* beta-trisilicon tetranitride, Pb replacing Si (Pb(Si)): DD-RSH-CAM (remark: this charge state isn't settled) nearest-neighbour Pb–N distance, charge state -4 2.20 Å, Pb dopant offset from the lattice site at q = -4 1.87 Å